Simulation summary

Formula  Space group  Case  Theory  Work of adhesion W_ad on Cu(111) (r2SCAN) [J m-2]  W_ad/W_coh with Cu(111) (r2SCAN)
Ta8CoSi3  P4/mcc  partner: Cu(111)  r²SCAN  4.04  1.29
Ti5Si3  P63/mcm  partner: Cu(111), face: (1 0 0)  r²SCAN  3.12  1.00